Calculated properties

At the rev-vdW-DF2 with HSE06 band edges level, Ba on Sc's site in ScAl7N8 (space group Cm) (an ordered alloy, with the pure elements as reservoirs) (remark: not converged with the cell's size; not checked against measurements) shows a formation energy with Fermi level in mid gap of 6.75 eV and a most stable charge with Fermi level in mid gap of -1 e.